Computed values

Q: What does DFT (LDA) give for TiCoSi (space group Pnma)?
A: The density of states within about 0.4 eV of the Fermi level is 0.754 states/eV per atom.

Task: estimate the BLYP result for Li₂NbSe₂ (space group P4̄m2).
Answer: density of states within about 0.2 eV of the Fermi level 0.890 states/eV per atom

Q: What does PET-OMat-S+D3(BJ) (machine-learned potential) give for CdHgSe₂ (space group P3m1)?
A: The volume is 29 Å³/atom.

Q: What does DFT-PBE give for Ag₂CuSn (space group P3m1)?
A: The volume is 19 Å³/atom.

Q: What does DFT (LDA) give for AuS₂ (space group Fmmm) (remark: doubtful: it relaxed to a cell whose proportions differ from the given one's by over 8%)?
A: The volume is 19 Å³/atom.

Task: estimate the SCAN result for Pb₂TeS (space group P4/mmm) (remark: without LO-TO splitting).
Answer: highest zone-center phonon 90 cm-1

Q: What does DFT-PBEsol give for InGaAlN₃ (space group Cc)?
A: The highest zone-centre vibration of the computed cell is 692.7 cm⁻¹ and the energy relative to the Cm order with 71% unlike pairs is -0.389 meV/atom.

Q: What does MACE-MPA-0 (machine-learned potential) give for Cd₂STe (space group R3m)?
A: The volume is 31 Å³/atom.

Task: estimate the TPSS result for CaZnO₂ (space group Cmmm) (remark: doubtful: it includes the strain energy of another functional's geometry).
Answer: formation energy -2.1 eV/atom

Q: What does DFT (LDA) give for Cu₃Sn (space group P6₃/mmc) (-1% biaxial strain in the (0001) plane)?
A: The strain normal to the (0001) plane is 0.976 %.

Q: What does MS2 give for Mg₄HfTiS₈ (space group P222₁)?
A: The hole mass (harmonic mean over directions) is 0.755 m_e.

Q: What does DFT-PBEsol give for RuIn₃ (space group P4₂/mnm) (+3.6% biaxial strain in the (001) plane)?
A: The energy relative to the unstrained cell is 22.16 meV/atom and the mean in-plane stress, positive in tension is 4.400 GPa.

Q: What does DFT-PBEsol give for SrCu₂Sb₂ (space group P4/nmm)?
A: The density of states within about 0.2 eV of the Fermi level is 0.298 states/eV per atom.

Q: What does PET-OMat-S (machine-learned potential) give for Hf₅CN₄ (space group I4/m)?
A: The shear modulus (Hill average) is 150.1 GPa, the Young's modulus (Hill average) is 375.5 GPa, the elastic constant C11 is 483.6 GPa, the elastic constant C12 is 145.3 GPa, the elastic constant C13 is 118.0 GPa and the elastic constant C33 is 529.5 GPa.

Q: What does DFT (LDA) give for CoNi₄Si₁₀ (space group R3̄m) (-1.2% biaxial strain in the (0001) plane)?
A: The lattice constant a is 3.727 Å, the lattice constant c is 46.59 Å, the density is 5.108 g/cm³, the mean distance to the nearest neighbour is 2.281 Å, the shortest distance from Ni to its first shell of neighbours is 2.282 Å and the longest distance from Ni to its first shell of neighbours is 2.364 Å.

Q: What does DFT (LDA) give for Cu3Au-type VPt₃?
A: The magnetic moment is 0.3 μB/atom.
When it is measured, the saturation moment per atom is 0.0253 μB (Cu3Au type, atomically ordered).

Q: What does DFT-PBEsol give for Re2MoO9 (space group P-3m1)?
A: The volume is 13 Å³/atom.

Task: estimate the MACE-MPA-0 (machine-learned potential) result for δ-WN (space group P-6m2) (+0.75% uniaxial strain along [11-20]).
Answer: energy relative to the unstrained cell 0.928 meV/atom and uniaxial stress, positive in tension 4.003 GPa

Task: estimate the DFT-PBE result for CaCd2ZnO4 (space group P1).
Answer: electron effective mass 0.18 m_e

Task: estimate the r2SCAN+D3(BJ) result for Hf₃Se₂S₄ (space group P1̄).
Answer: hole mass (harmonic mean over directions) 0.748 m_e

Task: estimate the PET-OMAD-S (machine-learned potential) result for ZrHf2TiS8 (space group C222) (+2% uniaxial strain along [001]).
Answer: energy relative to the unstrained cell 2.448 meV/atom and uniaxial stress, positive in tension 1.785 GPa

Task: estimate the DFT-PBEsol result for ZrHfO₄ (space group P2₁/c) (-1.5% uniaxial strain along [001]).
Answer: energy relative to the unstrained cell 1.540 meV/atom and uniaxial stress, positive in tension -2.513 GPa

Task: estimate the PET-OMat-S (machine-learned potential) result for YAg₂B₂C (space group I4/mmm).
Answer: volume 14 Å³/atom

Task: estimate the PBE+U result for CsCrF₄ (space group P6̄2m).
Answer: largest spin moment on one atom 2.890 μB

Q: What does DFT-PBE give for HfMo₂N₃ (space group C2/m) (+1.6% uniaxial strain along [010])?
A: The density of states within about 0.4 eV of the Fermi level is 0.369 states/eV per atom, the energy relative to the unstrained cell is 3.002 meV/atom and the uniaxial stress, positive in tension is 6.097 GPa.

Q: What does DFT-r2SCAN give for Ga₃AlSb₄ (space group P3m1)?
A: The density is 5.167 g/cm³, the mean distance to the nearest neighbour is 2.659 Å, the lattice constant a is 4.334 Å, the lattice constant c is 14.29 Å and the mean distance from the Sb site to its 4 nearest neighbours is 2.662 Å.

Task: estimate the r2SCAN+D3(BJ) result for AlB₅P₆ (space group Amm2) (remark: doubtful: it includes the strain energy of another functional's geometry).
Answer: formation energy 0.1 eV/atom

Task: estimate the DFT (LDA) result for GeSiN₂O (space group Cm) (-1.5% biaxial strain in the (001) plane).
Answer: longest distance from Si to its first shell of neighbours 1.720 Å and strain normal to the (001) plane 0.314 %

Task: estimate the TPSS result for η-MgZn2 (space group P63/mmc) (remark: doubtful).
Answer: density of states within about 0.4 eV of the Fermi level 0.278 states/eV per atom

Task: estimate the SCAN result for beta-quartz silica (remark: doubtful).
Answer: hole mass (harmonic mean over directions) 2.727 m_e

Q: What does PW91 give for wurtzite GaSb (space group P63mc)?
A: The lowest optical phonon at the zone centre (negative if imaginary) is 39.79 cm⁻¹.

Task: estimate the DFT-PBE result for MnP-type nickel monosilicide (space group Pnma) (+2.25% shear strain between [100] and [001]) (remark: doubtful: the k-mesh, or the interpolation on it, may be too coarse).
Answer: density of states within about 0.2 eV of the Fermi level 0.287 states/eV per atom